{"compound": "CePu₂H₈", "space_group": "Immm, no. 71", "method": "r2SCAN meta-GGA", "volume [Å³ per atom]": 10.7}
{"compound": "Y₄Sc₃", "space_group": "C2/m, no. 12", "method": "r2SCAN meta-GGA", "states at the Fermi level [per eV per atom]": 1.21}
{"compound": "YScSe3", "space_group": "C2", "method": "HSE06 hybrid DFT", "calculated least direct gap [eV]": 2.27, "calculated band gap with spin-orbit coupling [eV]": 1.37}
{"compound": "SbAsTe₃", "space_group": "Pnma, no. 62", "method": "r²SCAN+rVV10", "mean Bader charge (Sb) [e]": 0.55, "mean Bader charge (As) [e]": 0.22, "mean Bader charge (Te) [e]": -0.26}
{"compound": "Rb₂Cd₂TeO₆", "space_group": "C2/m, no. 12", "method": "r2SCAN meta-GGA", "field gradient Vzz (Te) [×10²¹ V/m²]": 2.30, "field gradient's asymmetry (Te)": 0.66}
{"compound": "RbCuVTe₃", "space_group": "P2₁/m, no. 11", "method": "r²SCAN+rVV10", "quadrupole coupling size (Cu) [MHz]": 6.16, "highest NQR line (Cu) [MHz]": 3.19, "field gradient Vzz (V) [×10²¹ V/m²]": -4.79, "field gradient's asymmetry (V)": 0.49, "quadrupole coupling size (V) [MHz]": 6.02, "highest NQR line (V) [MHz]": 1.26}
{"compound": "Sn₂GeS₄", "space_group": "P2₁/m, no. 11", "method": "r²SCAN+rVV10", "mean electron mass [electron masses]": 0.38}
{"compound": "Fe₂TeSe₃", "space_group": "Pm, no. 6", "method": "r2SCAN meta-GGA", "net moment [μB per atom]": 0.00}
{"compound": "AcPdSb", "space_group": "P63/mmc", "method": "r²SCAN+rVV10", "permittivity at 633 nm (ε1)": 5.1, "permittivity at 633 nm (ε2)": 20}
{"compound": "ZnPt(CN)₄", "space_group": "P4₂/mcm, no. 132", "method": "r2SCAN meta-GGA", "distance to the next valence band [eV]": 0.00}
{"compound": "Y2RuPt", "space_group": "P4/mmm", "method": "r2SCAN meta-GGA", "mean Bader charge (Y) [e]": 1.63, "mean Bader charge (Ru) [e]": -1.58, "mean Bader charge (Pt) [e]": -1.68}
{"compound": "YRuGa₄", "space_group": "P2₁/m, no. 11", "method": "r2SCAN meta-GGA", "plasma frequency [eV]": 3.53, "rms Fermi velocity [×10⁵ m/s]": 4.87, "resistivity times mean free path [×10⁻¹⁶ Ω m²]": 20.9, "lowest plasma frequency [eV]": 2.93, "highest plasma frequency [eV]": 4.26, "resistivity times mean free path along best axis [×10⁻¹⁶ Ω m²]": 14.1}
{"compound": "La₆Ge₂VS₁₄", "space_group": "P3, no. 143", "method": "r²SCAN shifted to the HSE06 gap", "refractive index at long wavelengths": 2.47, "electronic permittivity": 6.11, "refractive index at 589 nm": 2.62, "birefringence at long wavelengths": 0.025, "birefringence at 589 nm": 0.034, "onset of direct absorption at 1 per μm [eV]": 2.43}
{"compound": "Rb2YUTe4", "space_group": "P2/m", "method": "r²SCAN+rVV10", "nearest neighbours (Y–Te) [Å]": 3.11, "nearest neighbours (U–Te) [Å]": 3.18, "nearest neighbours (Rb–Te) [Å]": 3.60}
{"compound": "CsRbGa₂Br₈", "space_group": "R3̄, no. 148", "method": "r²SCAN+rVV10", "electrons per atom (filled shells, Ga 4p)": 1.6, "electrons per atom (filled shells, Br 4p)": 5.4, "band centre from the valence band top (filled shells, Br 4p) [eV]": -1.06}
{"compound": "BaGaAlO4", "space_group": "C2", "method": "r2SCAN meta-GGA", "electron density of states mass [m_e]": 0.43, "effective density of conduction states at 300 K [per cm³]": 7.1e+18, "distance to the next conduction band [eV]": 1.89, "hole mass [m_e]": 3.4, "hole density of states mass [m_e]": 3.9, "effective density of valence states at 300 K [per cm³]": 1.9e+20}